Computed values

HSE06 hybrid DFT predicts that Na2InGaSe4 (sodium indium gallium selenide) (space group P2/m, monoclinic) (elements: Ga and Na) has a lowest Ga–Na antisite pair formation energy of 0.70 eV.